First-principles data

## diamond-cubic germanium (Fd3̄m, no. 227), substitutional Cu
DD-RSH-CAM results
distance from the Cu atom to its nearest neighbour, Ge (charge 0): 2.33 Å
displacement of the Cu atom from the lattice site (charge 0): 0.03 Å